Simulation summary

the rhombohedral Pb<sub>16</sub>PdZr<sub>15</sub>O<sub>48</sub>(01-12) surface [R3] was studied in r²SCAN (remark: may be polar), where its surface energy γ equals 0.98 J m-2.

Within r²SCAN, the (201) surface of Zn2Ga2S5 [C2] is found to have a surface energy γ of 0.55 J m-2.